First-principles data

Au6AgSn8 [#148], (0001) slab, 12.5-Å-thick slab by DFT (r2SCAN) -> calculated energy gap 0.00 eV
Ba2LaAg6 [P6/mmm], (10-10) surface, 14.4 Å film by HSE12s -> calculated energy gap 0.00 eV